With DFT (PBEsol), we obtain for the (110) surface plane of tetragonal ScHfP2 [I4_1/amd] (9.2 Å thick film) a surface energy σ of 1.77 J/m2. Calculations on the (001) surface of HfTi4C5 [I4/m] (8.7 Å film) with MACE-MPA-0 (machine-learned potential) yield a surface energy σ of 2.09 J/m2. With PET-OMat-S (machine-learned potential), we obtain for the (11-20) surface of SrSn2Te3 [P-3m1] (11.3 Å film) a surface energy σ of 0.37 J/m2. With BEEF-vdW, we obtain for the (100) surface plane of tetragonal tantalum diboride (TaB2) [I4_1/amd] (9.5 Å thick film) (remark: doubtful: it includes the strain energy of another functional's geometry) a surface energy σ of 2.61 J/m2.